Simulation summary

| Crystal | Case | Theory | Remark | Charge-state transition level (0/2-) referenced to the VBM [eV] |
|---|---|---|---|---|
| oxygen interstitial (O_i) in amorphous InGaZnO4 | at a site where it rests at charge 0 as a peroxide ion, with O bonded to Ga at 1.99 Å, Zn at 2.06 Å, In at 2.30 Å, and O bonded to Zn at 1.99 Å, Zn at 2.20 Å | HSE06 hybrid DFT | a learned potential made the glass; not checked against measurements, and a related check on crystals missed; one site in one model | 1.07 |